We ran vdW-DF2 on aniline adsorbed on Mo(110), with half a layer of O in threefold hollows (2×1) (non-dissociative adsorption, θ = 0.89 nm⁻²) (remark: not checked against measurements) and found that its adsorption energy (negative if bound) is -1.03 eV.

When MgCp2 adsorbed on bare bixbyite Y2O3(111) (coverage 0.52 per nm², intact) is calculated with ωB97M-V//r2SCAN+rVV10 (remark: not checked against measurements; partly dissociated, with a bond stretched by over 18%), the adsorption energy (negative if bound) is -2.40 eV.

When B2H6 adsorbed on bare β-Ga2O3(010) (coverage 0.73 per nm², intact) is calculated with rev-vdW-DF2//r2SCAN+rVV10 (remark: not checked against measurements; the surface is metastable, as it has a lower form; at best metastable, as a reacted form is lower in r2SCAN+rVV10), the adsorption energy (negative if bound) is -0.59 eV.

We ran RPBE//rev-vdW-DF2 on SiH$_{2}$Cl$_{2}$ on the mixed cobalt/silicon-terminated CoSi (100) surface (remark: the same calculation in rev-vdW-DF2 missed its lab check; some starts fell apart, so it may be short-lived) and found that its adsorption energy (negative if bound) is -0.72 eV and its formation energy (against HCl(g), SiH4(g) and H2(g)) is -2.14 eV.

We ran rev-vdW-DF2//r2SCAN+rVV10 on HF adsorbed on bare GaSb(110) (coverage 0.63 per nm², intact) (remark: the same calculation in r2SCAN+rVV10 missed its lab check) and found that its adsorption energy (negative if bound) is -0.37 eV.

When SiCl$_{3}$OC(CH$_{3}$)(CHC(CH$_{3}$)(O)) surface species on Si-terminated NiSi$_{2}$(111) is calculated with r2SCAN+rVV10//rev-vdW-DF2 (remark: the same calculation in rev-vdW-DF2 missed its lab check; a lower, chelated state may have been missed), the adsorption energy (negative if bound) is -1.86 eV and the formation energy (against CH4(g), H2O(g), SiH4(g), HCl(g) and H2(g)) is 1.17 eV.

We ran RPBE//rev-vdW-DF2 on N2 adsorbed on Si-terminated tetragonal MoSi2(112) (remark: the same calculation in rev-vdW-DF2 missed its lab check) and found that its adsorption energy (negative if bound) is 0.06 eV and its formation energy (against NH3(g) and H2(g)) is 1.67 eV.

When AlCl3/β-Si3N4(0001) (clean surface) (coverage 0.67 per nm², intact) is calculated with HSE06-D3//r2SCAN+rVV10 (remark: not checked against measurements; counts from the monomer, though the vapour can be largely dimers; the surface is metastable, as it has a lower form; at best metastable, as a reacted form is lower in r2SCAN+rVV10), the adsorption energy (negative if bound) is -4.51 eV.

When CO$_{2}$ adsorbed on monolayer WSe$_{2}$ (freestanding) (non-dissociative adsorption, θ = 0.66 nm⁻²) is calculated with HSE06-D3//r2SCAN+rVV10 (remark: not checked against measurements), the adsorption energy (negative if bound) is -0.24 eV.

We ran r2SCAN+rVV10//rev-vdW-DF2 on CH$_{3}$CCH(ads) on Cu(111) (remark: the same calculation in rev-vdW-DF2 missed its lab check) and found that its adsorption energy (negative if bound) is -1.79 eV and its formation energy (against CH4(g) and H2(g)) is 3.52 eV.

We ran RPBE-D3//r2SCAN+rVV10 on SiH$_{4}$ on an amorphous HfO$_{2}$ film surface with [OH] = 6.7 nm⁻² (non-dissociative adsorption, θ = 0.84 nm⁻²) (remark: not checked against measurements; one small patch, and a learned potential made the glass) and found that its adsorption energy (negative if bound) is -0.39 eV.

When PH3 adsorbed on diamond(100)-(2×1), with one H on each dimer atom (coverage 0.99 per nm², intact) is calculated with RPBE-D3//r2SCAN+rVV10 (remark: not checked against measurements), the adsorption energy (negative if bound) is -0.16 eV.

We ran optB88-vdW//rev-vdW-DF2 on H2 adsorbed on Ru(0001) precovered with 1.3 chd per nm² (1.59 nm² cell, chd: 1,3-cyclohexadiene) (remark: the same calculation in rev-vdW-DF2 missed its lab check on clean surfaces; the search may have missed a lower arrangement of the layer) and found that its adsorption energy (negative if bound) is -0.38 eV.

When Me2NNH2 adsorbed on α-cristobalite SiO2(101) with 4.9 single silanols per nm² (coverage 0.61 per nm², intact) is calculated with ωB97M-V//r2SCAN+rVV10 (remark: the same calculation in r2SCAN+rVV10 missed its lab check), the adsorption energy (negative if bound) is -0.93 eV.

We ran HSE06-D3//r2SCAN+rVV10 on TiCl$_{4}$ adsorbed on hydroxylated monoclinic ZrO$_{2}$(001) with 7.5 × 10¹⁴ bridging OH per cm² (non-dissociative adsorption, θ = 0.93 nm⁻²) (remark: not checked against measurements; at best metastable, as a reacted form is lower in r2SCAN+rVV10) and found that its adsorption energy (negative if bound) is -2.44 eV.

When atomic Cl adsorbed on the clean Cu$_{2}$O(111) surface (areal density of adsorbates: 0.81 nm⁻²) is calculated with RPBE-D3//r2SCAN+rVV10 (remark: not checked against measurements; a self-trapped state could be lower; the gap nearly closes, so it's sensitive to the cell and method; distant slab atoms move, so it may depend on the cell's size; the surface is metastable, as it has a lower form), the adsorption energy (negative if bound) is -3.19 eV and the adsorption energy (against half a free Cl2 molecule) is -1.89 eV.

When SiH$_{2}$Cl$_{2}$ on (2×1) Si$_{0.5}$Ge$_{0.5}$(100) with the dimer dangling bonds saturated by hydrogen, one H per dimer atom (non-dissociative adsorption, θ = 0.82 nm⁻²) is calculated with RPBE-D3//r2SCAN+rVV10 (remark: not checked against measurements; one random arrangement of the alloy), the adsorption energy (negative if bound) is -0.30 eV.

When WOCl$_{4}$ on clean Ir(111) (non-dissociative adsorption, θ = 0.98 nm⁻²) is calculated with r2SCAN+rVV10 (remark: this method missed its lab check; partly dissociated, with a bond stretched by over 18%; at best metastable, as a reacted form is lower in r2SCAN+rVV10), the adsorption energy (negative if bound) is -2.93 eV.

When BF$_{3}$ on clean Si(100)-p(2×2) with buckled dimers (non-dissociative adsorption, θ = 0.85 nm⁻²) is calculated with HSE06-D3//r2SCAN+rVV10 (remark: the same calculation in r2SCAN+rVV10 missed its lab check; at best metastable, as a reacted form is lower in r2SCAN+rVV10), the adsorption energy (negative if bound) is -0.27 eV.

When BI$_{3}$/hydroxylated α-Al$_{2}$O$_{3}$(0001), bridging OH density 15.3 nm⁻² (non-dissociative adsorption, θ = 0.73 nm⁻²) is calculated with ωB97M-V//r2SCAN+rVV10 (remark: not checked against measurements; a bond of the surface opens), the adsorption energy (negative if bound) is -1.70 eV.

We ran RPA@PBEsol//r2SCAN+rVV10 on SiCl$_{4}$ on the unpassivated (10$\bar{1}$0) face of wurtzite ZnO (non-dissociative adsorption, θ = 0.75 nm⁻²) (remark: not checked against measurements; at best metastable, as a reacted form is lower in r2SCAN+rVV10) and found that its adsorption energy (negative if bound) is -0.46 eV.

When SiCl2F2 adsorbed on Ni-terminated δ-Ni2Si(100) (axes b < a < c) is calculated with r2SCAN+rVV10//rev-vdW-DF2 (remark: the same calculation in rev-vdW-DF2 missed its lab check), the adsorption energy (negative if bound) is -0.96 eV and the formation energy (against HF(g), SiH4(g), HCl(g) and H2(g)) is -5.38 eV.

When ClF3 adsorbed on TiN(111), with a full layer of O in the places of the next N (coverage 1.08 per nm², intact) is calculated with rev-vdW-DF2 (remark: not checked against measurements; an idealized termination; at best metastable, as a reacted form is lower in r2SCAN+rVV10), the adsorption energy (negative if bound) is -0.32 eV.

We ran RPBE//rev-vdW-DF2 on MoF5 adsorbed on Si-terminated Mo3Si(110) (remark: the same calculation in rev-vdW-DF2 missed its lab check; some starts fell apart, so it may be short-lived) and found that its adsorption energy (negative if bound) is -1.48 eV and its formation energy (against Mo(s), HF(g) and H2(g)) is -2.15 eV.

When adsorbed XeF$_{2}$ on rutile TiO$_{2}$(110) after fluorination to 5.2 terminal plus 5.2 bridging F per nm² (non-dissociative adsorption, θ = 0.87 nm⁻²) is calculated with rev-vdW-DF2//r2SCAN+rVV10 (remark: not checked against measurements; depends on the slab's thickness; the surface is metastable, as it has a lower form), the adsorption energy (negative if bound) is -0.22 eV.

We ran r2SCAN+rVV10//rev-vdW-DF2 on TaBr$_{5}$* on Al$_{3}$Ta(110) (Al-terminated) with 7.2 Br per nm² pre-adsorbed (supercell area of 1.4 nm²) (remark: the same calculation in rev-vdW-DF2 missed its lab check on clean surfaces; the surface itself rearranges; may include a further rebuilding of the surface) and found that its adsorption energy (negative if bound) is -0.52 eV.

When Rh(EtCp)(cod) adsorbed on Rh(111) precovered with 1.3 (EtCp) per nm² (1.57 nm² cell, cod: 1,5-cyclooctadiene) is calculated with optB88-vdW//rev-vdW-DF2 (remark: the same calculation in rev-vdW-DF2 missed its lab check on clean surfaces), the adsorption energy (negative if bound) is -1.48 eV and the change in adsorption energy from the clean surface (positive if weaker) is 0.14 eV.

When HBr on a fluorinated bixbyite In$_{2}$O$_{3}$(111) slab with 3.4 F in bridging sites per nm² (non-dissociative adsorption, θ = 0.56 nm⁻²) is calculated with r2SCAN+rVV10 (remark: not checked against measurements; at best metastable, as a reacted form is lower in r2SCAN+rVV10), the adsorption energy (negative if bound) is -0.53 eV.

When W(CO)$_{6}$ surface species on an WSi$_{2}$(112) slab (tetragonal, Si-terminated) is calculated with optB88-vdW//rev-vdW-DF2 (remark: the same calculation in rev-vdW-DF2 missed its lab check), the adsorption energy (negative if bound) is -0.85 eV and the formation energy (against W(s), CH4(g), H2O(g) and H2(g)) is 9.98 eV.

When GaMe3 adsorbed on a free monolayer of h-BN (non-dissociative adsorption, θ = 0.74 nm⁻²) is calculated with ωB97M-V//r2SCAN+rVV10 (remark: not checked against measurements), the adsorption energy (negative if bound) is -0.60 eV.

When SiH2(NEt2)2 adsorbed on bare Ge(100), with buckled dimers (p(2×2)) (non-dissociative adsorption, θ = 0.39 nm⁻²) is calculated with r2SCAN+rVV10 (remark: this method missed its lab check), the adsorption energy (negative if bound) is -1.54 eV.

When AlBr$_{3}$(ads) on W(110) is calculated with rev-vdW-DF2 (remark: this method missed its lab check; a pose with a barely broken bond is lower; some starts fell apart, so it may be short-lived), the adsorption energy (negative if bound) is -2.77 eV and the formation energy (against Al(s), HBr(g) and H2(g)) is -5.76 eV.